K2AgO(NO3) in Pca21 by HSE -> theoretical band gap 2.16 eV
RuTi₂InO₅ in P2₁/m by r2SCAN+U -> theoretical band gap 0.00 eV
aluminum phosphate in C2/m by DD-RSH-CAM -> theoretical band gap 10.66 eV [observed: AlPO4 (phase not stated): optical gap = 8.1 eV]
SnCoO₄ in P-1 by r2SCAN+U+rVV10 -> theoretical band gap 1.36 eV